Computed values

We ran r2SCAN on VMoRh6 in P4/mmm and found that its interband ε2 (0.5 eV) is 37, its interband ε2 (0.75 eV) is 67, its interband ε2 (1 eV) is 97, its interband ε2 (1.25 eV) is 80, its interband ε2 (1.5 eV) is 66 and its interband ε2 (2 eV) is 67.
We ran r2SCAN+rVV10 on K2AgCl3F in Immm, orthorhombic and found that its interband ε2 (0.5 eV) is 12, its interband ε2 (0.75 eV) is 9.1, its interband ε2 (1 eV) is 1.7, its interband ε2 (1.25 eV) is 0.52, its interband ε2 (1.5 eV) is 0.35 and its interband ε2 (2 eV) is 1.5.
We ran r2SCAN+rVV10 on ruthenium-99 Mössbauer spectra of CsPbRuBr6 in C2, monoclinic and found that its isomer shift against Ru metal (Ru) is -0.71 mm/s, its quadrupole coupling (Ru) is -1.43 mm/s, its field gradient Vzz (Ru) is -18.5 ×10²¹ V/m² and its field gradient's asymmetry (Ru) is 0.11.
When Y2CoRhB2N2 in P-4m2, tetragonal is calculated with r2SCAN, the formation energy is -1.22 eV per atom.
We ran r2SCAN on Cs2Rb3TlF6 in C2/m, monoclinic and found that its electrons per atom (filled shells, Tl 6p) is 0.5, its band centre from the valence band top (filled shells, Tl 6p) is -2.22 eV, its electrons per atom (filled shells, F 2p) is 5.8 and its band centre from the valence band top (filled shells, F 2p) is -1.41 eV.
We ran r2SCAN on FePt5 in P4/mmm and found that its shear modulus is 70.7 GPa, its Young's modulus is 194 GPa, its Poisson ratio is 0.37, its density is 19.2 g/cm³, its hydrostatic bulk modulus is 247 GPa and its universal anisotropy index is 0.98.
When CsNa2PuF6 in R3, rhombohedral is calculated with r2SCAN, the electron density of states mass is 23 m_e, the effective density of conduction states at 300 K is 2.7e+21 per cm³, the distance to the next conduction band of its spin is 0.09 eV, the distance to the conduction bottom of the other spin is 1.15 eV, the hole density of states mass is 34 m_e and the effective density of valence states at 300 K is 4.9e+21 per cm³.
We ran r2SCAN on Ti6Ge2Si in P-62m, hexagonal and found that its plasma frequency is 2.65 eV, its rms Fermi velocity is 3.09 ×10⁵ m/s, its resistivity times mean free path is 21.9 ×10⁻¹⁶ Ω m², its lowest plasma frequency is 1.67 eV, its highest plasma frequency is 3.94 eV and its resistivity times mean free path along best axis is 9.59 ×10⁻¹⁶ Ω m².
We ran r2SCAN on BaSr2Ca2F10 in I4/mmm, tetragonal and found that its elastic constant (C11) is 114 GPa, its elastic constant (C12) is 59.3 GPa, its elastic constant (C13) is 48.4 GPa, its elastic constant (C33) is 144 GPa, its elastic constant (C44) is 29.1 GPa and its elastic constant (C66) is 42.8 GPa.
We ran r2SCAN on PdAgGa3 in C2/m, monoclinic and found that its interband ε2 (3 eV) is 12 and its interband ε2 (5 eV) is 5.6.
When ScHf3N4 in Pm-3m, cubic is calculated with r2SCAN, the mean interband ε2 from 800 to 2500 nm is 3.8.
When LaCoF7 in P21/c, monoclinic is calculated with r2SCAN+U, the elastic constant (C46) is -17.2 GPa.